{"formula": "TiCoNi₂Ge₂", "sg": "P4mm, #99", "xc": "DFT-r2SCAN", "V/N [A^3/atom]": 13}
{"formula": "chromium sulfide chloride (CrSCl)", "sg": "Pmmn, #59", "xc": "rev-vdW-DF2", "V/N [A^3/atom]": 20}